Calculated properties

Compound; Space group; System; Theory; Remark; Atomic volume [Å³/atom]
MgZrHg; P4/nmm; -; PET-MAD-S 1.6 (machine-learned potential); doubtful: it relaxed to a cell whose proportions differ from the given one's by over 8%; 21.5
K3Na2AuO2Te; P-4m2; -2% biaxial strain in the (001) plane; LDA; -; 24.1